DFT results

| Formula | Symmetry | Theory | Arithmetic mean of the Voigt and Reuss shear moduli [GPa] | E_VRH [GPa] | Relative energy E_rel (reference: Pmn21 structure) [meV/atom] |
|---|---|---|---|---|---|
| trigonal MgZnO2 | P3m1 | PBE | 44.42 | 118.9 | -20.81 |